Computed values

Within r2SCAN meta-GGA, the cubic SnFeMn₂(110) surface (F-43m) (8.4 Å film) is found to have a density of states N(E) averaged over approximately EF ± 0.2 eV of 0.592 states/eV per atom, a spin polarization P close to the Fermi level of -34.56 % and a max. atomic spin moment ms of 4.127 μB.
Sr substituting for Ca in rock-salt CaO (Fm-3m) (1 in 27) was studied in BLYP (remark: doubtful: it includes the strain energy of another functional's geometry), where its energy of substitution equals 0.69 eV.
the double perovskite IrLa₂MgO₆(010) surface (11.2 Å film) was studied in r2SCAN meta-GGA, where its ionization potential equals 4.50 eV.
the tetragonal Ni₅Ti₃(110) surface (P4/mmm) (10.8 Å film) was studied in r2SCAN meta-GGA, where its computed bandgap energy equals 0.00 eV.
Within HSEsol, a substitutional Se impurity at the Te site in tetragonal V₃Te₂ (I4/mmm) (1 in 10) is found to have a density of states N(E) averaged over approximately EF ± 0.4 eV of 0.534 states/eV per atom.
Within r2SCAN meta-GGA, the tetragonal AgAu₃(100) surface (I4/mmm) (6.1 Å film) is found to have a surface energy of 1.07 J/m².
the rhombohedral AuLiH₂(11-20) surface (R-3m) (11.0 Å film) was studied in rev-vdW-DF2 (remark: doubtful: the k-points may have missed a band edge, or a crossing of bands), where its computed lowest direct bandgap equals 1.249 eV.
Within r2SCAN meta-GGA, the tetragonal Zn₃PtBa(100) surface (I4mm) (4.4 Å film) (remark: doubtful: it includes the strain energy of another functional's geometry) is found to have a surface energy of 0.73 J/m².
Within optPBE-vdW, tetragonal Ru₂LaGeSi (I4mm) is found to have a computed bandgap energy of 0.00 eV.
Within r²SCAN+SOC, Cd substituting for Ga (site 2 of 3) in Ba2Au3Ga4Ge (C222) (1 in 12) (remark: doubtful: it includes the strain energy of another functional's geometry) is found to have an energy of substitution of 0.27 eV.
A neutral Se vacancy (site 3 of 6) in TaW3S2Se6 (Pm) (24-atom cell) was studied in HSE06 hybrid DFT (remark: doubtful: the average over energy may be far from the value at the Fermi level itself, and can even change the other way), where its density of states N(E) averaged over approximately EF ± 0.4 eV equals 0.088 states/eV per atom.
Within HSE06+D3(BJ), a substitutional Si impurity at the Ga site in rhombohedral GaPt₃O₈ (R-3m) (1 in 4) is found to have an energy of substitution of -4.24 eV.
The (10-10) surface of TaMnGe (P-62m) (16.7 Å film) was studied in HSE06 hybrid DFT (remark: doubtful: it includes the strain energy of another functional's geometry), where its surface energy equals 2.35 J/m².
Within r2SCAN meta-GGA, trigonal In₆NiMgSr₂ (P-3m1) is found to have a density of states N(E) averaged over approximately EF ± 0.2 eV of 0.497 states/eV per atom.
Within DFT (PBEsol), the monoclinic AcHO₂(100) surface (P2₁) (12.7 Å film) is found to have an ionization potential of 4.51 eV.
The (100) surface of NiAu5 (C2/m) (17.5 Å film) was studied in HSEsol, where its workfunction equals 5.14 eV.
the cubic CoAsTe(001) surface (P2₁3) (8.9 Å film) was studied in SCAN+rVV10 (remark: doubtful: it includes the strain energy of another functional's geometry), where its surface energy equals 1.07 J/m².
A substitutional Ir impurity at the Co site in tetragonal ZnCoBa₂N (P4/mmm) (1 in 6) was studied in r2SCAN meta-GGA, where its density of states N(E) averaged over approximately EF ± 0.4 eV equals 0.583 states/eV per atom.
A (100) film of Mg3Hf2TiN6 (about 13 Å thick (on the ordered crystal's own axes), with Mn for the outermost Mg) was studied in r2SCAN meta-GGA, where its density of states N(E) averaged over approximately EF ± 0.2 eV equals 0.193 states/eV per atom, its spin polarization P close to the Fermi level equals 30.03 % and its max. atomic spin moment ms equals 4.064 μB.
Within DFT (PBEsol), tetragonal FeScC₂ (P4/nmm) is found to have a density of states N(E) averaged over approximately EF ± 0.4 eV of 0.512 states/eV per atom, a spin polarization P close to the Fermi level of -36.49 % and a max. atomic spin moment ms of 0.886 μB.
triclinic InTeH (P1) was studied in HSE06+D3(BJ), where its computed maximum bandgap in the neighbourhood of the Fermi energy equals 2.057 eV and its computed electronic gap between occupied and empty levels equals 2.057 eV.
the tetragonal Ir₄ScY₃(110) surface (P4/mmm) (11.6 Å film) was studied in HSE06 hybrid DFT (remark: doubtful: it includes the strain energy of another functional's geometry), where its surface energy equals 1.77 J/m².
La4AgAuSi4 (Cm) was studied in WC, where its computed bandgap energy equals 0.00 eV.
SrMgPt2Zn (I-4m2) was studied in HSE06 hybrid DFT, where its density of states N(E) averaged over approximately EF ± 0.4 eV equals 0.286 states/eV per atom.
Within HSE06 hybrid DFT, a slab model of the (001) surface of Ni₃La₂Si₂ (about 12 Å thick (on the ordered crystal's own axes), with Cu for the outermost Ni) is found to have a computed bandgap energy of 0.00 eV.
The (11-20) surface of Co2N (P-31m) (4.6 Å film) was studied in DFT (PBEsol), where its average nearest-neighbour interatomic distance equals 1.801 Å, its film thickness measured between the outermost atomic centers equals 3.402 Å and its shortest nearest-neighbor distance equals 1.758 Å.
Within HISS, the (11-20) surface of CaLaAsSe (R3m) (8.6 Å film) is found to have an ionization potential of 4.39 eV.
A neutral Al-site vacancy in tetragonal AlNi₂O₄ (I4₁/amd) (28-atom cell) was studied in HSE06 hybrid DFT, where its density of states N(E) averaged over approximately EF ± 0.4 eV equals 0.103 states/eV per atom, its spin polarization P close to the Fermi level equals 100 %, its net μ_spin per cell equals 9 μB and its max. atomic spin moment ms equals 1.374 μB.
A substitutional In impurity at the Mg site in cubic Rh₂Mg (Fd-3m) (1 in 8) was studied in DFT (PBEsol), where its density of states N(E) averaged over approximately EF ± 0.4 eV equals 0.997 states/eV per atom.
Within GW (G0W0 from r²SCAN), orthorhombic Ga₃In₃P₄As₂ (Pmm2) is found to have a computed maximum bandgap in the neighbourhood of the Fermi energy of 1.305 eV and a computed electronic gap between occupied and empty levels of 1.305 eV.
the monoclinic Al₂Ga₃As₄Sb(010) surface (Cm) (4.1 Å film) was studied in DFT (PBEsol), where its CBM depth below vacuum equals 3.75 eV.
Within DFT (PBEsol), Zr substituting for Hf in Hf2Pd9Sn (P4/mmm) (1 in 4) is found to have a density of states N(E) averaged over approximately EF ± 0.4 eV of 0.164 states/eV per atom.